## Sn on Zn's site near the interface of amorphous Al2O3 on ZnO(11-20), 2.3 Å into the ZnO from interface 1
HISS results
remark: one site in one model; the same calculation in HSE06 missed its lab check
+2/0 trap level above the ZnO valence band edge: 3.19 eV